First-principles data

* α-quartz silica (space group P3221), C substitutional on Si neighboring the O vacancy, total magnetic moment 0 μB for q = +2 and 1 μB for q = +1, metastable configuration at q = +2: r2SCAN (remark: one charge is never the lowest (negative U)) ΔQ in the one-dimensional configuration coordinate diagram (+2/+1) 3.63 amu^½ Å, peak atomic displacement for the +2/+1 charge-state pair 0.62 angstrom
* amorphous In-Ga-Zn oxide (In:Ga:Zn = 3:2:1), O atom (bonded to 1 In and 2 Ga; 3.23 Å from the defect) at an O vacancy holding one H (charge -1; as H on metal; the missing O was bonded to 2 In, 1 Ga and 1 Zn; nearest metals Ga at 2.1 Å, In at 2.1 Å, Zn at 2.5 Å, In at 2.5 Å and In at 3.6 Å): LAK on r²SCAN geometries (remark: such values missed their lab check; a learned potential made the glass; metals trap two of the electrons, and in HSE06 such forms are almost never as stable as charge +1; includes a lasting rearrangement of the glass; the sign means little, as η is near 1) ¹⁷O quadrupolar coupling constant C_Q 3.54 MHz
* an O vacancy near the interface of SiO2 on 4H-SiC(1-100), 2.0 Å into the amorphous SiO2 from interface 1, at a site bonded to 2 Si: HSE06 (remark: one site in one model; one charge is only metastable; a nearby site is lower; a lower state of another sort isn't counted; this method missed its lab check; includes rebonding) vertical charge transition level (charge +1 to 0) above the valence-band maximum of 4H-SiC 1.01 eV, reorganization energy in the final charge state, q = +1 → 0 1.68 eV, ΔQ = (Σ mi ΔR_i²)^½ between charge states +1 and 0 3.7 amu^½ Å
* HfF4(100) plus one HfF4 unit, reaction Hf* + F* + HNMe2(g) → Hf(NMe2)* + HF(g) at the added Hf atom (originally bonded to 6 F), in-plane supercell area: 1.52 nm2: HSE06-D3(BJ)//r²SCAN+rVV10 (remark: not checked against measurements) reaction energy of the ligand's uptake 0.72 eV